DFT results

DFT-HSE06 run on SmYO2S (P3m1, trigonal) (remark: 4f levels left out) finished: computed minimum vertical gap between the valence and conduction bands = 4.42 eV
DFT-HSE06 run on Cd3TeS2 (Fdd2) finished: computed minimum vertical gap between the valence and conduction bands = 1.67 eV, computed E_g^SOC = 1.56 eV, computed direct band gap with SOC = 1.56 eV